| Compound | Space group | Functional | Result | measured |
|---|---|---|---|---|
| cubic Cs2CdSnCl6 | Fm-3m, cubic | r2SCAN+rVV10 shifted to the HSE06 gap | refractive index at long wavelengths 1.93; electronic permittivity 3.71; refractive index at 589 nm 2.02; Abbe number 11; onset of direct absorption at 1 per μm 3.41 eV; computed onset above band gap 0.82 eV | - |
| tetragonal VPd15In4 | P4/mmm, tetragonal | DFT-r2SCAN | mean Bader charge (V) 1.31 e; mean Bader charge (Pd) -0.31 e; mean Bader charge (In) 0.84 e | - |
| orthorhombic Ca2MgAsP | Cmc21, orthorhombic | DFT-r2SCAN | distance to the next valence band 0.03 eV | - |
| tetragonal TlBCl4 | P-421c, tetragonal | r2SCAN+rVV10 shifted to the HSE06 gap | refractive index at 589 nm (across c) 1.84; refractive index at 589 nm (along c) 1.87 | - |
| Sc3Ru3AlGe2 | P-62m | DFT-r2SCAN | resistivity times mean free path along worst axis 107 ×10⁻¹⁶ Ω m² | - |
| monoclinic KCeGeS4 | P21, monoclinic | r2SCAN+rVV10 | cohesive energy 4.57 eV/atom; density 3.48 g/cm³ | - |
| cubic ScMg16Al12 | I-43m, cubic | DFT-r2SCAN | plasma frequency 3.73 eV; rms Fermi velocity 5.23 ×10⁵ m/s; resistivity times mean free path 21.0 ×10⁻¹⁶ Ω m² | - |
| triclinic CH2N6O2 | P-1, triclinic | r2SCAN+rVV10 | mean Bader charge (C) 1.72 e; mean Bader charge (H) 0.52 e; mean Bader charge (O) -0.53 e; mean Bader charge (N) -0.28 e | - |
| Nb3W(PO4)6 | R3 | r2SCAN+U | elastic constant (C11) 131 GPa; elastic constant (C12) 34.9 GPa; elastic constant (C13) 48.2 GPa; elastic constant (C33) 68.0 GPa; elastic constant (C44) 52.9 GPa; elastic constant (C14) -13.5 GPa | - |
| rhombohedral Zn2Ga6Al3 | R-3m, rhombohedral | DFT-r2SCAN | absorption of a small sphere in water (400 to 700 nm) 2.7 μm²/μm³; absorption of a small sphere in water (700 to 1350 nm) 0.78 μm²/μm³ | - |
| tetragonal BaCa2LaCu | P4/mmm, tetragonal | DFT-r2SCAN | permittivity at 633 nm (ε1) -8.1; permittivity at 633 nm (ε2) 12 | - |
| chiolite Na5Al3F14 | - | r2SCAN shifted to the HSE06 gap | refractive index at long wavelengths 1.35; electronic permittivity 1.81; refractive index at 589 nm 1.35; birefringence at long wavelengths 0.003; birefringence at 589 nm 0.003; Abbe number 130 | refractive index 1.33 (chiolite), size of the birefringence 0.007 (chiolite, single crystal, at 589 nm) |
| orthorhombic CaLaCuTe3 | Cmcm, orthorhombic | r2SCAN+rVV10 shifted to the HSE06 gap | refractive index at long wavelengths 2.89; electronic permittivity 8.35; refractive index at 589 nm 3.45; birefringence at long wavelengths 0.025; birefringence at 589 nm 0.207; onset of direct absorption at 1 per μm 1.83 eV | - |
| rhombohedral CsLiIn2Cl8 | R-3, rhombohedral | r2SCAN+rVV10 | field gradient Vzz (Cs) 0.44 ×10²¹ V/m²; field gradient's asymmetry (Cs) 0.00; quadrupole coupling size (Cs) 0.037 MHz; highest NQR line (Cs) 0.008 MHz; field gradient Vzz (Li) -0.006 ×10²¹ V/m²; field gradient's asymmetry (Li) 0.00 | - |
| Li2BiNpTe4 | P2/m | r2SCAN+rVV10 | hole mass (at 19° from the normal to the bc plane) 1.1 m_e; hole mass (at 19° from c) 5.0 m_e; hole mass (along b) 5.9 m_e | - |
| orthorhombic Pd8Bi2S | Immm, orthorhombic | DFT-r2SCAN | states at the Fermi level 0.48 per eV per atom | - |